MnPt$_7$ in I4/mmm, tetragonal, +0.75% uniaxial strain along [001] by GGA-PBEsol -> magnetization M 0.0 μB per atom
Bi$_2$NiO$_8$Pt in P2/m, monoclinic by HSE -> magnetization M 0.2 μB per atom
Ce$_2$CoNNi in P4/mmm, tetragonal by PBEsol+SOC -> magnetization M 0.2 μB per atom
CrNi$_6$Sn in P4/mmm, tetragonal, -1% uniaxial strain along [001] by DFT-LDA -> magnetization M 0.2 μB per atom
TaPtCoZn in F-43m by HSE (remark: not the ground state) -> magnetization M 0.5 μB per atom
Au$_5$FeMnPt in Pmm2, orthorhombic by r²SCAN -> magnetization M 1.0 μB per atom
MgNiPt$_2$ in P4/mmm, tetragonal, spins ferromagnetic by GGA-PBEsol -> magnetization M 0.2 μB per atom
CoMn$_4$Ta$_5$ in P4/mmm, tetragonal by WC -> magnetization M 0.1 μB per atom
Te$_3$V in P2$_1$/m, monoclinic by rev-vdW-DF2 -> magnetization M 0.1 μB per atom
Mn2GeBr6 in P-31c by HLE16 -> magnetization M 1.1 μB per atom
CoAg4Cu3 in Pm by HSE -> magnetization M 0.0 μB per atom
MnPd in P4/mmm, tetragonal, -0.75% uniaxial strain along [001] by rSCAN -> magnetization M 0.0 μB per atom